Calculated properties

1. HfO2 [Pca21], Ag migration by the interstitial mechanism, path: the lowest for long-range travel along one line, charge +1: r2SCAN meta-GGA (remark: a rival form or path lies close; it may have changed its form; not checked against measurements) Em at -2% biaxial (001) in-plane strain 1.556 eV